Calculated properties

a-InGaZnO (In:Ga:Zn = 1:1:4), Zn atom (bonded to 4 O; 3.19 Å from the defect) at an O vacancy with one H 2.9 Å away (charge -1; as H on metal; the missing O was bonded to 4 Zn; the metals nearest to the vacant site are Zn at 1.1 Å, Zn at 1.6 Å, Zn at 2.2 Å, Zn at 3.2 Å and Zn at 3.3 Å) by HSE06 on r2SCAN geometries (remark: such values missed their lab check; a learned potential made the glass; metals trap two of the electrons, and in HSE06 such forms are almost never as stable as charge +1; includes a lasting rearrangement of the glass) => ⁶⁷Zn quadrupolar coupling constant C_Q 21.8 MHz
In-Zn-O in the amorphous phase (In:Zn at. ratio 1:3), Zn atom (bonded to 4 O; 3.73 Å from the defect) at an O vacancy (charge +2; the missing O was bonded to 1 In and 3 Zn; nearest metals Zn at 2.1 Å, Zn at 2.1 Å, In at 2.5 Å, Zn at 2.8 Å and In at 3.3 Å) by LAK on r2SCAN geometries (remark: such values missed their lab check; a learned potential made the glass; the sign means little, as η is near 1) => ⁶⁷Zn quadrupolar coupling constant C_Q -24.7 MHz
amorphous In-Ga-Zn oxide (In:Ga:Zn = 5:1:6), Zn atom (bonded to 4 O; 3.31 Å from the defect) at an O vacancy holding two H (charge 0; as two H on metals; the missing O was bonded to 4 Zn; nearest metals Zn at 1.9 Å, Zn at 1.9 Å, Zn at 1.9 Å, Zn at 2.2 Å and Ga at 3.5 Å) by HSE06 on r2SCAN geometries (remark: such values missed their lab check; a learned potential made the glass) => ⁶⁷Zn quadrupolar coupling constant C_Q 20.8 MHz
Ga-Zn-O in the amorphous phase (Ga:Zn at. ratio 1:5), Zn atom (bonded to 4 O; 3.33 Å from the defect) at an O vacancy holding one H (charge -1; as H on metal; the missing O was bonded to 1 Ga and 2 Zn; nearest metals Ga at 1.5 Å, Zn at 1.5 Å, Zn at 1.9 Å, Zn at 3.1 Å and Zn at 3.2 Å) by r²SCAN (remark: such values missed their lab check; a learned potential made the glass; it may ionize in a larger cell; metals trap two of the electrons, and in HSE06 such forms are almost never as stable as charge +1) => ⁶⁷Zn quadrupolar coupling constant C_Q -25.2 MHz, η$_{Q}$ 0.80
a-InGaZnO (In:Ga:Zn = 2:1:2), Zn atom (bonded to 5 O; 1.92 Å from the defect) at an O vacancy (charge +2; the missing O was bonded to 2 In, 1 Ga and 1 Zn; nearest metals Ga at 1.6 Å, Zn at 1.9 Å, In at 2.5 Å, In at 2.7 Å and In at 3.3 Å) by LAK on r2SCAN geometries (remark: such values missed their lab check; a learned potential made the glass; includes a lasting rearrangement of the glass) => ⁶⁷Zn quadrupolar coupling constant C_Q -6.4 MHz
Ga-Zn-O in the amorphous phase (Ga:Zn at. ratio 1:1), Zn atom (bonded to 4 O; 3.92 Å from the defect) at an O vacancy holding two H (charge 0; as two H on metals; the missing O was bonded to 2 Ga and 1 Zn; nearest metals Ga at 1.7 Å, Ga at 2.9 Å, Ga at 3.1 Å, Zn at 3.6 Å and Ga at 3.7 Å) by r²SCAN (remark: such values missed their lab check; a learned potential made the glass; includes a lasting rearrangement of the glass) => ⁶⁷Zn quadrupolar coupling constant C_Q 12.2 MHz, η$_{Q}$ 0.65
In-Zn-O in the amorphous phase (In:Zn at. ratio 5:1), Zn atom (bonded to 5 O; to 4 O without the defect; 3.92 Å from the defect) at an O vacancy (charge +2; the missing O was bonded to 4 In; nearest metals In at 2.0 Å, In at 2.5 Å, In at 2.9 Å, In at 3.0 Å and Zn at 3.2 Å) by LAK on r2SCAN geometries (remark: such values missed their lab check; a learned potential made the glass; includes a lasting rearrangement of the glass) => ⁶⁷Zn quadrupolar coupling constant C_Q -15.0 MHz
a-InGaZnO (In:Ga:Zn = 1:3:6), Zn atom (bonded to 4 O; 2.50 Å from the defect) at interstitial H (charge +1; as a hydroxyl; nearest metals Zn at 2.4 Å, Zn at 2.4 Å, Zn at 2.5 Å, Ga at 2.6 Å and Zn at 2.6 Å) by LAK on r2SCAN geometries (remark: such values missed their lab check; a learned potential made the glass) => ⁶⁷Zn quadrupolar coupling constant C_Q -29.3 MHz